formula, space group, system, theory, mean Hf–neighbor distance (4 nearest neighbors) [angstrom]
Zr2HfTaGe4, Pmmm, 1 + 1 superlattice, PBE, 2.764